Computed values

clean RuAl(110) slab, surface Ru atom (bonded to 6 Al and 4 Ru, and to Mo of the adsorbate; 0.2 Å below the adsorbate-free surface's top heavy atom) beside reacted MoF6 (split into F5Mo (on Al and Ru) and F (on Al and Ru)), 1.00 nm⁻² coverage
functional: r2SCAN on r2SCAN+rVV10 geometries
remark: other products may be lower
Bader atomic charge q(Ru) in the electronic ground state: -1.51 e
Q_Bader of Ru (final state, incl. core-hole charge): -1.54 e

bare Ru(0001), Ru atom (in C9H9O3Ru; bonded to 7 C) of the adsorbed product of the step Ru(dmbd)(CO)3 → C9H9O3Ru* + H* (Ru(dmbd)(CO)3 dissociates at a C-H bond of one of the diene's methyls; dmbd = 2,3-dimethylbutadiene), coverage 0.99 per nm²
functional: r2SCAN on r2SCAN+rVV10 geometries
remark: the product may have lower forms
Bader atomic charge q(Ru) in the electronic ground state: 0.77 e

amorphous HfO2 layer contacted on both sides by Ru(0001), Ru atom (bonded to 12 Ru at 2.64 to 2.71 Å; 4.2 Å into the electrode from the electrode's outer plane) in a stack
functional: r²SCAN
remark: one small model of the interface; the stack has a lower, rebuilt form
net atomic charge of Ru from Bader analysis of the ground state: -0.01 e